Simulation summary

When Si2CGe (P-4m2) is calculated with GGA-PBE, the density of states within about 0.4 eV of the Fermi level is 0.189 states/eV per atom.
We ran revTPSS on a neutral nitrogen monovacancy in rhombohedral MoW2N3 (R32) (supercell of 24 atoms) and found that its density of states within about 0.4 eV of the Fermi level is 0.446 states/eV per atom.